DFT results

Calculations on the (100) surface of KAgSb2S4 [C2] (6.8 Å film) with r2SCAN meta-GGA yield an ionization potential of 4.99 eV.

Calculations on the neutral V_Si defect in C54 titanium disilicide [Fddd] (Ti-rich limit, 36-atom supercell) with DFT (PBEsol) yield a defect formation energy of 1.85 eV.

Calculations on the S1 Se1 Te2 Zn4(010) surface [Cm] (10.4 Å slab) with r2SCAN meta-GGA yield an ionization potential of 5.75 eV.

Calculations on the (100) surface of HfTiO4 [P-421m] (4.7 Å film) with DFT (PBE) (remark: doubtful: it includes the strain energy of another functional's geometry) yield a surface energy of 0.83 J/m².

Calculations on the Hf1 Pd1 Si1(001) surface [Pnma] (11.4 Å slab) with DFT (PBE) yield a surface energy of 2.33 J/m².

Calculations on Li2 Nb1 O6 Ta1 [R3] with DFT (PBE) (remark: doubtful: it includes the strain energy of another functional's geometry) yield an energy of mixing from LiNbO3 and LiTaO3 in the R-3 structure of 0.992 meV/atom.

Calculations on the (100) surface of Sr4MgZnN4 [Cmmm] (8.1 Å film) with DFT (PBEsol) yield an ionization potential of 3.17 eV.

With DFT (PBEsol), we obtain for the neutral V_Cu defect (site 3 of 4) in Ag1 Cu7 O4 [P2/m] (pure-element reservoirs, 24-atom supercell) a defect formation energy of 0.52 eV.

Calculations on a neutral Mo vacancy in WMoO6 [P4mm] (32-atom cell) with DFT (PBE) yield a mean outward shift of the defect site's first shell of neighbours of -0.395 Å and a largest shift of a host atom of 1.719 Å.

Calculations on the B2 Fe1 Ni1(100) surface [Pmn2_1] (4.6 Å slab) with DFT (PBEsol) (remark: doubtful) yield a mean distance to the nearest neighbour of 1.936 Å, a distance between the film's outermost nuclei of 3.150 Å and a shortest distance between two atoms of 1.827 Å.

With PET-MAD-S 1.6+D3(BJ) (machine-learned potential), we obtain for Ga2Se2S [P1] an energy of formation of -0.76 eV per atom.

Calculations on the Ba_K defect in rock-salt potassium chloride (1 out of 16) with DFT-LDA yield a calculated widest gap near the Fermi level of 5.028 eV and a calculated gap between filled and empty levels of 0.000 eV. Measurements on undoped KCl (Fm-3m) find a band gap of 8.7 eV.

With rev-vdW-DF2, we obtain for the neutral S_W defect (site 1 of 3) in Mo1 S8 W3 [Pmm2] (24-site supercell) a mean outward shift of the defect site's first shell of neighbours of 0.025 Å and a largest shift of a host atom of 0.068 Å.

Calculations on the Ba2 P1(10-11) surface [R-3m] (3.9 Å slab) with SevenNet-0 (machine-learned potential) yield a surface energy of 0.37 J/m².

Calculations on a freestanding sheet of Ge1 In2 Te4 [R3m] (2-layer) with r2SCAN+rVV10 yield a cleavage energy of 0.32 J/m².

Calculations on the rock-salt indium arsenide(001) surface (14.1 Å slab) with PBE+D3(BJ) yield a work function of 4.52 eV. In experiments on InAs (F-43m), the work function is 5.07 eV.